Computed values

At the r2SCAN + defect scattering theory level, an oxygen interstitial defect (Oᵢ) in TiSi₂ [Fddd] (a < b < c) (remark: not checked against measurements) shows an isotropic average of the dilute-limit defect resistivity per at.% of 15.4 μΩ cm per at.%, an a-axis residual resistivity per atomic percent in the dilute limit of 16.2 μΩ cm per at.%, a dilute-limit defect resistivity per at.% for current along b of 17.2 μΩ cm per at.% and a c-axis residual resistivity per atomic percent in the dilute limit of 12.9 μΩ cm per at.%. At the HSE06-D3(BJ)//r2SCAN+rVV10 level, the reaction O-H* + Hf(NMe2)4 → O-Hf(NMe2)3* + HNMe2 (Hf(NMe2)4 = tetrakis(dimethylamido)hafnium) at a full inhibitor layer of chlorotrimethylsilane (bound by SiMe3Cl + H* → SiC3H9* + HCl; 2.5 per nm²), less one molecule per cell, on amorphous HfO₂ with 6.7 OH/nm² (simulation cell cross-section 1.19 nm²) (remark: not checked against measurements; one patch of a glass that a learned potential made) shows a ΔE_rxn (separated reactants → adsorbed products) of -1.73 eV and a reaction energy from the separated reactants to the separated products of -1.64 eV. According to B2GP-PLYP-D3(BJ)//ωB97X-D3(BJ), gaseous AlBr3(thf) (name: tribromo(tetrahydrofuran)aluminium) (remark: not checked against measurements) has a vertical ionization potential of 9.72 eV, an IE_ad of 9.13 eV, an adiabatic EA (anion relaxes to weakly associated fragments) of 0.16 eV and a VDE of the anion (dissociated into weakly bound fragments) of 2.83 eV. According to RPBE//rev-vdW-DF2, SiH3 adsorbed on Mo(110) precovered with 8.9 Cl per nm² (1.12 nm² cell) (remark: the same calculation in rev-vdW-DF2 missed its lab check on clean surfaces; the layer rearranges into a higher form than its reference, and a lower one may exist) has an E_form using SiH₄ gas and H₂ gas as references of 1.18 eV and a change in E_ads with respect to the pristine surface (positive = less strongly bound) of 2.78 eV. According to harmonic transition-state theory on r2SCAN+rVV10//rev-vdW-DF2, the reaction CH2NH* → CH2N* + H* on Ni/Si-terminated NiSi(111) (remark: the same calculation in rev-vdW-DF2 missed its lab check on barriers) has a log10(kf/s⁻¹) at 200 °C of -1.9, a log10(kf/s⁻¹) at 300 °C of 0.8, a log10(kf/s⁻¹) at 400 °C of 2.7, a log10 of the reverse rate constant in s⁻¹ at 300 °C, per site at unit coverages of -1.1 and a log₁₀ of the surface reaction probability per collision from the gas phase at 300 °C of 0.0. At the transition-state theory on HSE06-D3(BJ)//r2SCAN+rVV10 level, the reaction AsH3(g) → AsH2* + H* (dissociative adsorption; AsH2 goes to the Ga atom and H to the Si atom) at the two atoms of one dimer (bare Si and bare Ga) on clean Si(001)-2×1 (2.36 nm² cell) (remark: r2SCAN+rVV10 missed its lab check on barriers; a lower path may exist) shows a log10 of the rate in s⁻¹ per unoccupied site for gas-phase reactant at 1 Torr crossing the barrier at 400 °C of 3.1, a log10 of the rate in s⁻¹ per unoccupied site for gas-phase reactant at 1 Torr crossing the barrier at 600 °C of 3.2, a log10 of the rate in s⁻¹ per unoccupied site for gas-phase reactant at 1 Torr crossing the barrier at 800 °C of 3.3 and a log10 of the rate in s⁻¹ per unoccupied site for gas-phase reactant at 1 Torr crossing the barrier at 1000 °C of 3.4. According to HSE06-D3//r2SCAN+rVV10, AsH₃/Si(100)-(2×1)-H (one H bonded to each dimer atom) (associative (non-dissociative) adsorption at 0.85 nm⁻²) (remark: not checked against measurements) has an electronic adsorption energy ΔE_ads, exothermic negative of -0.30 eV. At the PBE0-D3(BJ)//ωB97X-D3(BJ) level, gaseous Ru(CO)(NH3)⁺ (quartet, cation of: ammine(carbonyl)ruthenium) (remark: a ground state's spin is unsure) shows a doublet–quartet electronic energy gap (ED − EQ) of 0.22 eV.